Calculated properties

Rb3LaCl6 (space group #12) by PET-OMAD-S (machine-learned potential) -> formation energy per atom -2.0 eV atom⁻¹
SnGe6Si (space group #8), germanium-site antimony (site 4 of 12), 1 out of 36 by PET-OMat-S (machine-learned potential) -> substitutional energy 0.5 eV
Sr2NiGe (space group #160) by r²SCAN+rVV10 -> DOS within ~0.4 eV of E_F 0.825 states/eV per atom
SrPdGa4 (space group #63) by HSE06 -> B_0 62 GPa
Ta6WMo (space group I4/mmm), (100) surface, 6.9 Å film by HSE06 -> theoretical E_g 0.0 eV
L12 Ni3Fe (space group #221) by r2SCAN -> DOS within ~0.2 eV of E_F 0.589 states/eV per atom, average band velocity magnitude at E_F 3.892 10⁵ m/s, degree of spin polarisation around E_F -55.35 %, maximum site-projected spin moment 3.212 μB; vs experimental value: ordered moment = 3 μB (for Fe, ordered alloy, approximate value, neutron scattering)
Rb2KAg3C6 (space group #12) by PBEsol -> hole eff. mass (directional harmonic avg.) 0.963 m_0, Voigt–Reuss–Hill shear modulus 14.96 GPa, Hill-averaged Young's modulus 38.68 GPa, maximum phonon frequency at Γ (simulation cell) 1979 1/cm, E_mix (ref. KAgC2 and RbAgC2, both P4/mmm) 2.442 meV per atom, VRH Poisson's ratio 0.293
Hf4TaNb3N8 (space group #6) by r2SCAN -> lattice parameter a 7.616 Å, b-axis lattice constant 3.054 Å, cell length c 7.651 Å
Sc2PtSn (space group P21/m) by HSE06 -> DOS within ~0.2 eV of E_F 0.127 states/eV per atom
Co5Cu2Al7 (space group #123) by r2SCAN -> lattice parameter a 2.822 Å, cell length c 20.58 Å
TaTi2O6 (space group P42/mnm), (001) surface, 17.9 Å film by r²SCAN+D3(BJ)-ATM -> net spin moment 0.1 μB/atom
HfTi3Ge2Si6 (space group #5), germanium-site antimony (10-fold site), 1 out of 6 by SOGGA11 (remark: doubtful: it includes the strain energy of another functional's geometry) -> substitutional energy 0.6 eV
Pd3ZnIn2 (space group P4/mmm) by HSE06 -> DOS within ~0.2 eV of E_F 0.285 states/eV per atom
CaSb (space group #194) by BEEF-vdW -> spectral reflectance at 589 nm 19.19 %, RI at 193 nm 0.924, extinction coefficient at 193 nm 2.144
WRh6Sn (space group #123), neutral tungsten-site vacancy, supercell of 32 atoms by HSE06 -> DOS within ~0.4 eV of E_F 0.533 states/eV per atom
NbCr (space group #221) by r²SCAN+rVV10 -> DOS within ~0.2 eV of E_F 0.829 states/eV per atom, average band velocity magnitude at E_F 5.656 10⁵ m/s
TiIr2RhAl4 (space group #166), aluminum-site germanium (8-fold site), 1 out of 16 by HSE06 (remark: not the ground state; doubtful: the cells may be in different spin or electronic states, so their differences needn't come from the stated change) -> DOS within ~0.4 eV of E_F 0.266 states/eV per atom, degree of spin polarisation around E_F 6.69 %, M_tot per cell 2.456 μB, maximum site-projected spin moment 0.712 μB
In3GaAl4As8 (space group Pm), neutral Al vacancy (site 1 of 4), 32-atom cell, from the pure elements by PBEsol -> formation enthalpy 3.7 eV
Ge3Si2 (space group #119), neutral silicon-site vacancy (site 1 of 2), 30-atom host supercell, Ge-rich regime by SevenNet-0 (machine-learned potential) -> formation enthalpy 1.3 eV
Y3CuO (space group #63) by LDA -> DOS within ~0.4 eV of E_F 0.780 states/eV per atom
Al4CO4 (space group #36), carbon-site sulfur, 1 out of 4 by PBEsol -> substitutional energy 2.6 eV
Sr2Mg2GaSn (space group #26) by LDA (remark: doubtful: it includes the strain energy of another functional's geometry) -> E_mix (ref. SrMgSn and SrMgGa, both Pnma) 7.332 meV per atom
Ga2AlN2P (space group #156), neutral gallium-site vacancy (next to 1 N), vs. pure elements, 24 atoms/cell by TM -> formation enthalpy 0.8 eV
Sn3C5 (space group P-43m) by PBEsol -> formation energy per atom 1.1 eV atom⁻¹
Pt8Au (space group Immm) by r2SCAN -> DOS within ~0.4 eV of E_F 1.380 states/eV per atom
(10-10) MoCo2 surface (space group #194), 8.0 Å thick layer by PBEsol (remark: doubtful) -> net spin moment 0.1 μB/atom
Sc3In3Ga2N8 (space group #12), nitrogen-site carbon (site 5 of 5), 1 out of 24 by r²SCAN+D3(BJ)-ATM -> substitutional energy 3.5 eV
La2Ir4NiGe3 (space group #115), iridium-site silver (site 2 of 3), 1 out of 12 by r2SCAN -> DOS within ~0.4 eV of E_F 0.648 states/eV per atom
HfCoSi (space group #62), cobalt-site molybdenum, 1 out of 8 by r2SCAN -> DOS within ~0.4 eV of E_F 0.617 states/eV per atom
(110) NiAlP surface (space group #216), 11.5 Å thick layer by r2SCAN -> DOS within ~0.2 eV of E_F 0.175 states/eV per atom
Nb2WMo6 (space group C2/m) by HSE06 -> theoretical E_g 0.0 eV
La2Fe3CoAs2N2 (space group #8) by MACE-MPA-0 (machine-learned potential) -> volume 14 Å3/atom